r2SCAN meta-GGA predicts that O_i near the a-Al2O3/a-SiO2 interface (2.0 Å deep in the a-Al2O3 layer measured from interface 1, with bonds to 1 Al and 1 O when charged +1, and to 3 Al when charged -2) (remark: one site in one model; the glass itself may hold the carrier; includes a wider rearrangement of the stack; not converged with the cell's size; its depth differs with its charge; the same calculation in HSE06 missed its lab check) has a defect level (0/-2) above EV of a-Al2O3 of 0.64 eV.